Computed values

When KCoH3 (P63/mmc) is calculated with r2SCAN (remark: the magnetic order is undecided), the largest site-resolved magnetic moment is 0.95 Bohr magnetons, the spontaneous magnetization is 0.00 T, the spin polarization ratio at the Fermi energy (absolute value) is 0.0 % and the energy advantage of parallel spin alignment over the best alternative arrangement is -3 meV per magnetic atom.

We ran r2SCAN+U+rVV10 on CoCl2·2H2O (C2/m) and found that its mass per unit volume is 2.59 g/cm^3 and its decomposition energy (negative if stable) is -6 meV/atom. In the lab, CoCl2·2H2O (C2/m) shows a density of 2.477 g/cm³ (298 K, specific gravity 25/25 C).

When tetragonal Al7Ca4F33Na4 (I4/mmm) is calculated with r2SCAN, the mass per unit volume is 2.78 g/cm^3, the decomposition energy (negative if stable) is 22 meV/atom and the cohesive energy of the solid is 5.21 eV per atom.

When monoclinic AuBrSe (P21/c) is calculated with HSE06, the calculated minimum direct energy gap is 1.65 eV.

When rhombohedral Cl3EuK (R-3) is calculated with r2SCAN+rVV10 (remark: the magnetic order is undecided), the largest site-resolved magnetic moment is 6.86 Bohr magnetons, the spontaneous magnetization is 0.50 T and the energy advantage of parallel spin alignment over the best alternative arrangement is 0.0 meV per magnetic atom.

We ran r2SCAN+U on monoclinic FeO6P2 (C2/c) and found that its V/N is 12 Å³ per atom.

We ran r2SCAN on rhombohedral B6CuS3 (R-3) and found that its magnetization M is 0.0 μB/atom.

When triclinic CCsO4Pb (P1) is calculated with r2SCAN, the heat of formation is -1.5 eV per atom.

We ran r2SCAN+rVV10 on rhombohedral Cd2SbTe4Tl (R-3m) and found that its mass per unit volume is 6.38 g/cm^3, its decomposition energy (negative if stable) is 51 meV/atom and its cohesive energy of the solid is 2.56 eV per atom.

We ran r2SCAN on monoclinic Ag2CsF7 (C2/c) and found that its mass per unit volume is 4.51 g/cm^3, its decomposition energy (negative if stable) is 18 meV/atom and its cohesive energy of the solid is 2.87 eV per atom.

When triclinic CoF6In (P-1) is calculated with r2SCAN+U, the V/N is 13 Å³ per atom.

We ran r2SCAN+D4 on Sb2O3 (Cmc21) and found that its mass per unit volume is 5.54 g/cm^3 and its decomposition energy (negative if stable) is 17 meV/atom. Experiment gives Sb2O3 (valentinite, Pccn) a density of 5.8292 g/cm³ (298 K, X-ray diffraction).

We ran r2SCAN on trigonal Be4N4Si (P3m1) and found that its V/N is 8 Å³ per atom.

When TmAgTe2 (P3m1) (gap: HSE06, wavelength: 589, thickness: 500) is calculated with PBE with independent particles and HSE06's gap, where absorption reaches 1 per μm (remark: by direct transitions alone, 0.87 eV above the indirect gap), the E(α = 1 μm⁻¹) is 2.60 eV.

We ran PBE on orthorhombic IPrSe (Pnma) and found that its mass per unit volume is 6.14 g/cm^3.

We ran r2SCAN+U on monoclinic CrGaLi2O4 (P2/c) and found that its largest site-resolved magnetic moment is 2.43 Bohr magnetons, its spontaneous magnetization is 0.00 T and its energy advantage of parallel spin alignment over the best alternative arrangement is -22 meV per magnetic atom.